{"formula": "monoclinic HfO2", "sg": "#14", "case": "complex formed by a Si substitutional on Hf and a Mg substitutional on Hf", "xc": "HSE06", "remark": "some electrons of Mg_Hf–Si_Hf(-4) may be the host's own; Mg_Hf–Si_Hf(-4) may not be converged", "net magnetic moment of the defect with charge -4 [μB]": 0}
{"formula": "wurtzite GaN", "sg": "P63mc", "case": "S on N's site next to Sc on Ga's site", "xc": "HSE06", "net magnetic moment of the defect with charge +1 [μB]": 0}